First-principles data

PET-MAD-S 1.6 (machine-learned potential) run on Hf₅ZrAlGaN₂ in Cm finished: shear modulus (VRH average) = 88.86 GPa, aggregate Young's modulus Y (VRH) = 217.0 GPa, highest Γ-point phonon frequency of the simulation cell = 515.1 1/cm, mixing enthalpy with respect to Cm Hf₅ZrAl₂N₂ and Cm Hf₅ZrGa₂N₂ = 0.054 meV/atom
PBEsol run on Sn2GeSi9 in P31m finished: shear modulus (VRH average) = 46.80 GPa, aggregate Young's modulus Y (VRH) = 117.1 GPa, highest Γ-point phonon frequency of the simulation cell = 462.1 1/cm, mixing enthalpy with respect to P3m1 SnSi₃ and P3m1 GeSi₃ = -3.023 meV/atom, Poisson's ratio νH in the Hill approximation = 0.251, Vickers hardness HV from an empirical formula = 7.067 GPa
PET-OMAD-S (machine-learned potential) run on Zr₂NbC₂N in P3̄m1 finished: shear modulus (VRH average) = 153.6 GPa, aggregate Young's modulus Y (VRH) = 380.1 GPa, elastic constant C11 = 430.0 GPa, elastic constant C12 = 135.4 GPa, elastic constant C13 = 156.8 GPa, elastic constant C33 = 415.8 GPa
LDA run on WSe2, Nb substituting for W in a sheet, 11.1% Nb (remark: doubtful) finished: cell spin magnetic moment = 0.390 μ_B, maximum atom-resolved spin moment = 0.043 μ_B
HSE06@PBE run on Mg2ZnO3 in C2/m, (010) surface, 9.1 Å film finished: calculated energy gap = 3.13 eV
PBE+D3(BJ) run on InGaSSe in R3m, neutral S vacancy defect (Vac_S), 28-atom simulation cell finished: average outward breathing displacement of the defect's nearest neighbours = -0.208 angstrom, maximum atomic displacement in the host lattice = 0.223 angstrom
MACE-MPA-0 (machine-learned potential) run on In₂GaAl₂Sb₅ in Imm2 finished: bulk modulus B0 = 46 GPa
r²SCAN run on WVS4 in P-6m2, Ta substituting for W, 1 in 4 finished: near-Fermi-level density of states (DOS, window half-width ≈ 0.4 eV) = 0.266 states/eV per atom, spin polarization around the Fermi energy = -24.80 %, cell spin magnetic moment = 3.883 μ_B, maximum atom-resolved spin moment = 0.893 μ_B
LDA run on NiAs-type SnCu(101̄0) slab, 7.1 Å thick film finished: surface energy per unit area = 1.09 J m-2
SevenNet-0 (machine-learned potential) run on delta-WN in P-6m2, (11-20) surface, 10.0 Å film finished: surface energy per unit area = 1.03 J m-2
PBEsol run on WRuO4 in Cmmm, (010) surface, 13.7 Å film finished: mean distance to the closest neighbouring atom = 1.948 angstrom, slab thickness between the outermost nuclei = 13.02 angstrom, shortest nearest-neighbor distance = 1.927 angstrom
r²SCAN run on Ge₃SnSi₂N₈ in C2 (remark: doubtful: it includes the strain energy of another functional's geometry) finished: E_form = -0.38 eV/atom